Calculated properties

Within RPBE, the (112) surface of BaPtGaSn2 in I4mm is found to have a DFT-RPBE adsorption energy E_ads of H of -0.04 eV, a RPBE-calculated adsorption energy E_ads for OH of -0.53 eV and a RPBE adsorption energy difference ΔE_H − ΔE_OH of 0.50 eV. Within RPBE, the (001) surface of CrMn6SnN2 in P4/mmm (remark: relaxed again to a volume 9% smaller than its try's) is found to have a DFT-RPBE adsorption energy E_ads of H of -0.35 eV. Within RPBE, monoclinic Cu2GeS3(010) surface is found to have a DFT-RPBE adsorption energy E_ads of H of -0.08 eV. Fe6GaAl5(010) surface in Cmmm was studied in RPBE, where its DFT-RPBE adsorption energy E_ads of H equals -0.009 eV. Cu8Au(301) surface in I4/mmm was studied in RPBE, where its DFT-RPBE adsorption energy E_ads of H equals -0.15 eV, its RPBE-calculated adsorption energy E_ads for OH equals 0.21 eV and its RPBE adsorption energy difference ΔE_H − ΔE_OH equals -0.36 eV. The (001) surface of GdTaRu2 in P4/mmm was studied in RPBE, where its DFT-RPBE adsorption energy E_ads of H equals -0.68 eV, its RPBE-calculated adsorption energy E_ads for CO equals -1.453 eV and its RPBE adsorption energy difference ΔE_H − ΔE_CO equals 0.77 eV. Within RPBE, Mn9Ga7(101) surface in P4mm is found to have a DFT-RPBE adsorption energy E_ads of H of -0.75 eV, a RPBE-calculated adsorption energy E_ads for OH of -0.67 eV and a RPBE adsorption energy difference ΔE_H − ΔE_OH of -0.08 eV. Within RPBE, PdAsSe(100) surface in P2_13 is found to have a DFT-RPBE adsorption energy E_ads of H of 0.17 eV, a RPBE-calculated adsorption energy E_ads for OOH of 3.745 eV and a RPBE adsorption energy difference ΔE_H − ΔE_OOH of -3.58 eV. Fe7Ge(001) surface in I4/mmm was studied in RPBE, where its DFT-RPBE adsorption energy E_ads of H equals -0.54 eV, its DFT-RPBE adsorption energy E_ads of N equals -1.18 eV and its DFT-RPBE ΔΔE_ads(H − N) equals 0.638 eV. Mg2CoIr5B2(110) surface in P4/mbm was studied in RPBE, where its DFT-RPBE adsorption energy E_ads of H equals -0.80 eV, its DFT-RPBE adsorption energy E_ads of S equals -2.209 eV and its DFT-RPBE ΔΔE_ads(H − S) equals 1.41 eV. Within RPBE, Pd3S8(10-11) surface in R-3 is found to have a DFT-RPBE adsorption energy E_ads of H of -0.10 eV. Within RPBE, FeCo2(110) surface in P4/mmm is found to have a DFT-RPBE adsorption energy E_ads of H of -0.43 eV, a RPBE-calculated adsorption energy E_ads for CH3 of 0.70 eV and a RPBE adsorption energy difference ΔE_H − ΔE_CH3 of -1.13 eV. Within RPBE, BaPd5Sn3(010) surface in Cmcm is found to have a DFT-RPBE adsorption energy E_ads of H of 0.20 eV, a RPBE-calculated adsorption energy E_ads for CO of -1.11 eV and a RPBE adsorption energy difference ΔE_H − ΔE_CO of 1.32 eV. Within RPBE, Cu5Si(0001) surface in P-62m (slab: large) is found to have a DFT-RPBE adsorption energy E_ads of H of -0.26 eV, a RPBE-calculated adsorption energy E_ads for CH3 of 1.03 eV and a RPBE adsorption energy difference ΔE_H − ΔE_CH3 of -1.29 eV. Fe6Ge5(021) surface in C2/m was studied in RPBE, where its DFT-RPBE adsorption energy E_ads of H equals -0.40 eV, its RPBE-calculated adsorption energy E_ads for OH equals -0.09 eV and its RPBE adsorption energy difference ΔE_H − ΔE_OH equals -0.31 eV. The (011) surface of ZrNi2Zn3 in Imm2 (slab: large) was studied in RPBE, where its DFT-RPBE adsorption energy E_ads of H equals -0.52 eV, its RPBE-calculated adsorption energy E_ads for CO equals -1.296 eV and its RPBE adsorption energy difference ΔE_H − ΔE_CO equals 0.77 eV. Within RPBE, Ta2Mo3 in I4/mmm is found to have a DFT-RPBE adsorption energy E_ads of H of -0.72 eV, a RPBE-calculated adsorption energy E_ads for OH of -1.26 eV and a RPBE adsorption energy difference ΔE_H − ΔE_OH of 0.53 eV. Within RPBE, Sb2AsS2(20-1) surface in C2/m is found to have a DFT-RPBE adsorption energy E_ads of H of 1.01 eV. Within RPBE, Fe2CoB2(201) surface in P4/mbm is found to have a DFT-RPBE adsorption energy E_ads of H of -0.33 eV, a DFT-RPBE adsorption energy E_ads of S of -1.55 eV and a DFT-RPBE ΔΔE_ads(H − S) of 1.21 eV. The (10-11) surface of AlB2-type NbB2 in P6/mmm was studied in RPBE, where its DFT-RPBE adsorption energy E_ads of H equals -0.19 eV, its RPBE-calculated adsorption energy E_ads for OH equals -0.28 eV and its RPBE adsorption energy difference ΔE_H − ΔE_OH equals 0.09 eV. Er2TeS(01-12) surface in R3m was studied in RPBE, where its DFT-RPBE adsorption energy E_ads of H equals -0.80 eV. Within RPBE, the (0001) surface of LiGdCu2P2 in P-3m1 is found to have a DFT-RPBE adsorption energy E_ads of H of 0.30 eV, a DFT-RPBE adsorption energy E_ads of S of -0.36 eV and a DFT-RPBE ΔΔE_ads(H − S) of 0.67 eV. Within RPBE, the (10-14) surface of TiCrC2 in R-3m (slab: large) is found to have a DFT-RPBE adsorption energy E_ads of H of -0.22 eV. Within RPBE, PrCuSn(10-12) surface in P6_3mc is found to have a DFT-RPBE adsorption energy E_ads of H of -0.78 eV, a DFT-RPBE adsorption energy E_ads of S of -2.59 eV and a DFT-RPBE ΔΔE_ads(H − S) of 1.81 eV. Within RPBE, Fe4Al3(110) surface in I4/mmm (slab: large) is found to have a DFT-RPBE adsorption energy E_ads of H of -0.39 eV, a RPBE-calculated adsorption energy E_ads for CH3 of 0.85 eV and a RPBE adsorption energy difference ΔE_H − ΔE_CH3 of -1.24 eV. Within RPBE, the (113) surface of FeNi9Ga2 in P4/mmm is found to have a DFT-RPBE adsorption energy E_ads of H of -0.61 eV, a DFT-RPBE adsorption energy E_ads of O of 0.04 eV and a DFT-RPBE ΔΔE_ads(H − O) of -0.65 eV. Within RPBE, SrCaSn2(001) surface in Pmma is found to have a DFT-RPBE adsorption energy E_ads of H of 0.101 eV, a RPBE-calculated adsorption energy E_ads for CO of -0.51 eV and a RPBE adsorption energy difference ΔE_H − ΔE_CO of 0.61 eV. The (100) surface of K2SnS2 in P21/c was studied in RPBE (remark: relaxed again to an a axis 11% longer than its try's), where its DFT-RPBE adsorption energy E_ads of H equals 1.08 eV. Within RPBE, Mn6Co5Ga(001) surface in Cmmm (slab: large) is found to have a DFT-RPBE adsorption energy E_ads of H of -0.41 eV, a DFT-RPBE adsorption energy E_ads of N of -1.26 eV and a DFT-RPBE ΔΔE_ads(H − N) of 0.848 eV. Within RPBE, Nd2NiRu(100) surface in P2_1/m is found to have a DFT-RPBE adsorption energy E_ads of H of -0.74 eV. α-MoB(112) surface was studied in RPBE, where its DFT-RPBE adsorption energy E_ads of H equals -0.17 eV, its RPBE-calculated adsorption energy E_ads for CH3 equals 0.70 eV and its RPBE adsorption energy difference ΔE_H − ΔE_CH3 equals -0.87 eV. Within RPBE, Ce2Cu2Zn(11-2) surface in C2/m is found to have a DFT-RPBE adsorption energy E_ads of H of -0.452 eV, a RPBE-calculated adsorption energy E_ads for CO of -2.04 eV and a RPBE adsorption energy difference ΔE_H − ΔE_CO of 1.59 eV.